DFT results

| Compound | Symmetry | Theory | Remark | Directional harmonic mean hole mass ⟨1/mh*⟩⁻¹ [m_0] |
|---|---|---|---|---|
| AlPS2Se2 | P1 | PBEsol | doubtful | 0.813 |